DFT results

cubic spinel zinc indate, neutral In monovacancy, 28-atom cell, from the pure elements; DFT-PBEsol; formation energy 8.13 eV